Calculated properties

We ran revPBE on a sheet of MoZrS4 and found that its workfunction is 5.46 eV.